First-principles data

We ran r²SCAN+rVV10+SOC on neutral antisite Te on the S sublattice (site 1 of 2) in Mo3S3SeTe2 (Cm) (36-atom cell, from the pure elements) (remark: doubtful: it includes the strain energy of another functional's geometry) and found that its E_f is 1.27 eV. We ran DFT-PBEsol on Si on the Ga site (site 1 of 3) in ordered In0.375Ga0.375Al0.25P (Pm) (1 in 6) (remark: doubtful) and found that its net spin magnetisation per cell is 0.443 μB and its largest atomic spin magnetic moment is 0.045 μB. We ran SOGGA11 on A15 Ta3Au (Pm-3n) and found that its mean density of states in a window of roughly ±0.4 eV centred on E_F is 1.093 states/eV per atom. We ran PET-OMat-S (machine-learned potential) on Sb on the Se site (site 1 of 9) in ordered Hf0.6Zr0.4S0.2Se1.8 (P3m1) (1 in 36) (remark: doubtful: it includes the strain energy of another functional's geometry) and found that its energy of substitution is 2.39 eV. We ran DFT-HSE06 on neutral antisite Ti on the Rh sublattice in YTi2Rh2 (I4/mmm) (25-atom cell) and found that its mean density of states in a window of roughly ±0.4 eV centred on E_F is 0.731 states/eV per atom. When Mg2NiS2O2 (Cmmm) is calculated with PBEsol+U, the mean density of states in a window of roughly ±0.4 eV centred on E_F is 0.227 states/eV per atom, the spin polarisation in the vicinity of the Fermi level is -1.25 % and the largest atomic spin magnetic moment is 1.537 μB. When ZrGeO4 (I41/amd) is calculated with DFT-HSE06, the elastic stiffness constant C44 is 93.33 GPa, the ν_VRH is 0.313, the aggregate compressional wave velocity V_P is 7.909 km/s, the isotropic aggregate V_S is 4.129 km/s and the Debye temperature (elastic) is 605.8 K. We ran r²SCAN+rVV10 on a (110)-oriented YFeF6 surface (Fm-3m) (8.7 Å film) and found that its workfunction is 6.55 eV. When neutral antisite Sn on the Ga sublattice in Zr4GaSnC2 (P-6m2) (32-atom cell) is calculated with DFT-r2SCAN, the maximum host-atom displacement Δr_max is 0.042 Å. We ran DFT-HSE06 on Sn substituting for Nb in CsNbCl6 (R-3m) (1 in 4) and found that its theoretical maximum gap around the Fermi energy is 2.891 eV, its theoretical electronic gap between occupied and empty levels is 0.167 eV, its net spin magnetisation per cell is 1 μB and its largest atomic spin magnetic moment is 0.116 μB. We ran DFT-PBEsol on Al on the Sn site (next to 2 Ag, 6 Cu and 4 Ni) in Ni4AgCu4Sn3 (Cm) (1 in 9) and found that its energy of substitution is -0.79 eV. We ran r²SCAN+SOC on Ge substituting for Ga (site 3 of 4) in Ga4AlN2P3 (R3m) (1 in 12) and found that its mean density of states in a window of roughly ±0.4 eV centred on E_F is 0.080 states/eV per atom.